DFT results

* substitutional N at the O site in a-InGaZnO with In:Ga:Zn = 3:1:2, at an O site originally bonded to In at 2.08 Å, In at 2.16 Å, In at 2.20 Å, In at 2.28 Å, Fermi level at the conduction band minimum, against ½N2 and ½O2: hybrid DFT (HSE06) (remark: a learned potential made the glass; not checked against measurements, and a related check on crystals missed; one site in one model) formation energy (charge +1) 6.00 eV, formation energy (charge -1) 3.77 eV
* amorphous In-Ga-O with In:Ga = 3:1, O atom (bonded to 4 In; 3.40 Å from the defect) at an O vacancy holding one H (charge -1; as H on metal; the missing O was bonded to 3 In and 1 Ga; nearest metals Ga at 1.6 Å, In at 2.3 Å, In at 2.6 Å, In at 3.0 Å and In at 3.6 Å): DFT (r2SCAN) (remark: such values missed their lab check; a learned potential made the glass; it may ionize in a larger cell; metals trap two of the electrons, and in HSE06 such forms are almost never as stable as charge +1) quadrupole coupling C_Q of ¹⁷O -2.96 MHz, field-gradient asymmetry η 0.13
* hydrogenated amorphous silicon, with 10% H (modelled as H12Si108), reaction Si-H + HF → Si-F + H2 of one molecule with one Si-H bond, at one 1.5 Å bond picked as typical, with the attacked Si bonded to H at 1.50, Si at 2.35, Si at 2.36 and Si at 2.36 Å, and the leaving H to 1 Si, in the product: r²SCAN+rVV10 (remark: a learned potential made the glass) distance from the attacked Si to the molecule's F 1.63 Å
* TaFCl₃ → TaCl₃ + F (gas phase): PBE0-D3(BJ)//ωB97X-D3(BJ) (remark: not checked against measurements; a ground state's spin is unsure) bond dissociation energy at 0 K 5.82 eV